DFT results

Calculations on a Bi_In center in AlIn2Te4 (I-42m) (1 out of 8) with DFT-PBEsol yield a lattice constant a of 7.089 Å, a lattice constant c of 9.373 Å and a mean distance from the doped site to its 4 nearest neighbours of 3.082 Å.

With DFT-r2SCAN, we obtain for a Pd_Cu center (site 1 of 2) in Cu2Yb (P6_3/mmc) (1 out of 24) a lattice constant a of 5.160 Å, a lattice constant c of 8.507 Å, a mean distance from the doped site to its 6 nearest neighbours of 2.643 Å and a change in volume per atom of 0.495 %.

With DFT-r2SCAN, we obtain for a Zn_Cu center (site 2 of 2) in CuSr (P6_3/mmc) (1 out of 16) a lattice constant a of 4.286 Å, a lattice constant c of 15.79 Å, a mean distance from the doped site to its 3 nearest neighbours of 2.491 Å and a change in volume per atom of 0.639 %.

With DFT-r2SCAN, we obtain for Hf2FeIn (P4/mmm) a lattice constant a of 3.040 Å, a lattice constant c of 7.991 Å, a density of 11.87 g/cm³, a mean distance to the nearest neighbour of 2.777 Å and a shortest distance between two atoms of 2.689 Å.

With DFT-r2SCAN, we obtain for an As_S center (next to 3 Cd and 1 Mg) in CdMgSSe (Pm) (1 out of 8) a lattice constant a of 5.927 Å, a lattice constant b of 4.183 Å, a lattice constant c of 8.362 Å, a mean distance from the doped site to its 4 nearest neighbours of 2.584 Å and a change in volume per atom of 0.928 %.

Calculations on AlAsIn2Sb2 (I-4m2) with DFT-HSE06 yield a lattice constant a of 4.435 Å, a lattice constant c of 18.82 Å, a density of 5.158 g/cm³, a mean distance to the nearest neighbour of 2.675 Å and a shortest distance between two atoms of 2.672 Å.

Calculations on filled skutterudite NdOs4P12 with DFT-PBEsol yield a lattice constant a of 8.048 Å. Experimentally, it has a = 8.064 Å (filled skutterudite).

Calculations on CoFe16Ni4Pt11 (Cm) with DFT-r2SCAN yield a lattice constant a of 15.08 Å, a lattice constant b of 7.602 Å and a lattice constant c of 8.243 Å.

With DFT-r2SCAN, we obtain for a Sc_Y center (next to 3 Bi, 2 Ga and 10 Y) in Bi3Ga3Y10 (P-62m) (1 out of 20) a lattice constant a of 8.807 Å, a lattice constant c of 6.579 Å, a mean distance from the doped site to its 15 nearest neighbours of 3.626 Å and a change in volume per atom of -0.841 %.

With DFT-r2SCAN, we obtain for Zn substituting for Nb in rhombohedral KNbO3 (R3m) (1 in 7) a lattice constant a of 5.701 Å, a lattice constant c of 6.984 Å, a mean distance from the doped site to its 6 nearest neighbours of 2.101 Å and a change in volume per atom of 0.738 %.

With r2SCAN+rVV10, we obtain for V substituting for Cr in CrO2F2 (P21/c) (1 in 8) (remark: doubtful: this method may have relaxed the cell to another structure than the given one) a lattice constant a of 7.950 Å, a lattice constant b of 4.226 Å, a lattice constant c of 8.194 Å, a mean distance from the doped site to its 4 nearest neighbours of 1.691 Å and a change in volume per atom of 0.240 %.

Calculations on Al3As4In (P3m1) with DFT-r2SCAN yield a lattice constant a of 4.077 Å and a lattice constant c of 13.44 Å.

Calculations on an In_Pd center in Ag5Au3PdSn3 (P3m1) (1 out of 4) with DFT-r2SCAN yield a lattice constant a of 3.077 Å, a lattice constant c of 28.38 Å, a mean distance from the doped site to its 12 nearest neighbours of 3.032 Å and a change in volume per atom of 0.585 %.

With DFT-r2SCAN, we obtain for a Cu_Mn center (site 1 of 2) in CMn2ScSi2Y (Cm) (1 out of 8) a lattice constant a of 10.45 Å, a lattice constant b of 3.745 Å, a lattice constant c of 6.750 Å, a mean distance from the doped site to its nearest neighbour of 1.948 Å and a change in volume per atom of 0.023 %.

Calculations on Mg2RhSr (Cmcm) with DFT-r2SCAN yield a lattice constant a of 4.338 Å, a lattice constant b of 11.23 Å and a lattice constant c of 8.037 Å.

Calculations on a Te_Sb center (site 1 of 6) in Al3As2In5Sb6 (Pm) (1 out of 12) with DFT-r2SCAN yield a lattice constant a of 9.064 Å, a lattice constant b of 4.453 Å, a lattice constant c of 12.46 Å, a mean distance from the doped site to its 4 nearest neighbours of 2.913 Å and a change in volume per atom of 0.967 %.

Calculations on N substituting for Ge in GeSi7 (R-3m) (under +0.8% of biaxial strain in the (0001) plane ({111} on the underlying cubic axes), 1 in 4) with DFT-PBEsol yield a lattice constant a of 4.953 Å, a lattice constant c of 24.10 Å, a mean distance from the doped site to its 6 nearest neighbours of 2.235 Å and a change in volume per atom of -2.819 %.

With DFT-r2SCAN, we obtain for Au3Ag2Zn2 (C2/m) a lattice constant a of 9.007 Å, a lattice constant b of 4.050 Å and a lattice constant c of 6.449 Å.

With DFT-r2SCAN, we obtain for V substituting for W in WP2 (C2/m) (16.7% V) a lattice constant a of 8.481 Å, a lattice constant b of 3.181 Å, a lattice constant c of 7.404 Å, a mean distance from the doped site to its 11 nearest neighbours of 2.650 Å and a change in volume per atom of -1.095 %.

Calculations on a N_O center in Gadox (GOS) (8.33% N substitution) with DFT-PBEsol yield a lattice constant a of 3.825 Å, a lattice constant c of 6.594 Å, a mean distance from the doped site to its 4 nearest neighbours of 2.295 Å and a change in volume per atom of 0.236 %.

With DFT-r2SCAN, we obtain for TlSe-type GaInTe2 a lattice constant a of 8.537 Å, a lattice constant c of 6.785 Å, a density of 5.906 g/cm³, a mean distance to the nearest neighbour of 2.838 Å and a mean distance from Te to its 2 nearest neighbours of 2.653 Å.

Calculations on Ti6BP2 (P-62m) with DFT-r2SCAN yield a lattice constant a of 6.564 Å, a lattice constant c of 3.368 Å, a density of 4.756 g/cm³, a mean distance to the nearest neighbour of 2.463 Å and a shortest distance between two atoms of 2.310 Å.

With r2SCAN+rVV10, we obtain for Co substituting for Ti in 1T-TiTe2 (P-3m1) (1 in 9) a lattice constant a of 3.775 Å, a lattice constant c of 6.547 Å, a mean distance from the doped site to its 6 nearest neighbours of 2.618 Å and a change in volume per atom of -1.288 %.

Calculations on a Hg_In center in CrVO4-type indium phosphate (1 out of 8) with DFT-r2SCAN yield a lattice constant a of 5.360 Å, a lattice constant b of 8.049 Å, a lattice constant c of 6.859 Å, a mean distance from the doped site to its 6 nearest neighbours of 2.288 Å and a change in volume per atom of 1.414 %.